DFT results

| compound | symmetry | case | theory | remark | result |
|---|---|---|---|---|---|
| Pd₈Te | I4/mmm, tetragonal | ε = +2% along [001], all other strain components zero | r2SCAN+SOC | - | density of states within about 0.2 eV of the Fermi level 0.986 states/eV per atom |
| Ta2NbTiN4 | Pmm2 | on the lattice of Ta2NbVN4 | HSE06 hybrid DFT | - | density of states within about 0.2 eV of the Fermi level 0.355 states/eV per atom |
| PdLaSi | P-6m2, hexagonal | uniaxial strain ∥ [1-100]: +1.2% | HISS+SOC | - | density of states within about 0.2 eV of the Fermi level 0.533 states/eV per atom; mean Fermi velocity 5.287 10⁵ m/s; energy relative to the unstrained cell 0.902 meV/atom; uniaxial stress, positive in tension 1.003 GPa |
| Ta₃TiSi₂ | Fmm2, orthorhombic | biaxially strained by +1% in the (001) plane | r2SCAN meta-GGA | - | density of states within about 0.2 eV of the Fermi level 0.572 states/eV per atom; energy relative to the unstrained cell 4.168 meV/atom; mean in-plane stress, positive in tension 4.094 GPa |
| Bi₂SnZn | R3m, rhombohedral | - | AM05 | - | density of states within about 0.2 eV of the Fermi level 0.166 states/eV per atom; mean Fermi velocity 5.948 10⁵ m/s |
| diyttrium carbide (Y₂C) | P-3m1, trigonal | - | AM05 | - | density of states within about 0.2 eV of the Fermi level 1.004 states/eV per atom; mean Fermi velocity 2.264 10⁵ m/s |
| LaIrGa5 | P4/mmm | - | vdW-DF2 | - | density of states within about 0.2 eV of the Fermi level 0.422 states/eV per atom |
| gamma-Nb₄N₃ | I4/mmm, tetragonal | - | DFT (PBEsol) | - | density of states within about 0.2 eV of the Fermi level 0.400 states/eV per atom |
| YWO4 | Cmmm | - | DFT (PBEsol) | doubtful: a missing or small moment may come from starting with too little spin, or none | density of states within about 0.2 eV of the Fermi level 0.424 states/eV per atom |
| Ga₄InAuY | P4/mmm, tetragonal | - | HSE03+SOC | doubtful: differences from other cells or methods may come from unequal k-meshes, smearings or other settings | density of states within about 0.2 eV of the Fermi level 0.329 states/eV per atom |
| VZrGe | P4/nmm, tetragonal | - | optB86b-vdW | - | density of states within about 0.2 eV of the Fermi level 0.469 states/eV per atom |
| Zn₄AgAu₂ | R-3m, rhombohedral | - | r2SCAN+SOC | - | density of states within about 0.2 eV of the Fermi level 0.259 states/eV per atom |
| Sn₂AuIrMg₄ | P-6m2, hexagonal | - | optB88-vdW | - | density of states within about 0.2 eV of the Fermi level 0.259 states/eV per atom |
| Pb₃HgS₂Se₂ | Pmm2, orthorhombic | - | DFT (PBEsol) | - | density of states within about 0.2 eV of the Fermi level 0.099 states/eV per atom |
| AgRbAsCl₆ | C2, monoclinic | - | DFT (PBEsol) | doubtful: the average over energy may be far from the value at the Fermi level itself, and can even change the other way | density of states within about 0.2 eV of the Fermi level 0.575 states/eV per atom |
| Ga₃Zn₂Sr | P6/mmm, hexagonal | - | vdW-DF3-opt1 | - | density of states within about 0.2 eV of the Fermi level 0.345 states/eV per atom |
| NiTaSi | P-62m, hexagonal | - | HSE06 hybrid DFT | - | density of states within about 0.2 eV of the Fermi level 0.407 states/eV per atom |
| ordered Ti₀.₅Zr₁.₅Ga | Fmm2, orthorhombic | same cell size and shape as HfZr₃Ga₂ | HSE06 hybrid DFT | - | density of states within about 0.2 eV of the Fermi level 0.865 states/eV per atom |
| FeTiB₂ | Amm2, orthorhombic | - | PBEsol+SOC | - | density of states within about 0.2 eV of the Fermi level 0.459 states/eV per atom; largest spin moment on one atom 1.711 μB; largest orbital moment on one atom, in size 0.023 μB |
| NiFeMn₂ | Pmm2, orthorhombic | pressurized to 6 GPa | r2SCAN meta-GGA | - | density of states within about 0.2 eV of the Fermi level 1.030 states/eV per atom; mean Fermi velocity 2.347 10⁵ m/s |
| silver(II) sulfate (AgSO₄) | I-4, tetragonal | - | vdW-DF-cx+U | - | density of states within about 0.2 eV of the Fermi level 0.619 states/eV per atom |
| Fe₂SrBaN₆ | Fm-3m, cubic | - | HSE06 hybrid DFT | - | density of states within about 0.2 eV of the Fermi level 0.234 states/eV per atom; spin polarisation near the Fermi level -48.40 %; largest spin moment on one atom 2.541 μB |
| Ti₃VC₂Sn₂ | P3m1, trigonal | - | r2SCAN meta-GGA | - | density of states within about 0.2 eV of the Fermi level 0.548 states/eV per atom |
| Ni₃IrTi₂ | R-3m, rhombohedral | - | LDA (VWN) | - | density of states within about 0.2 eV of the Fermi level 1.266 states/eV per atom |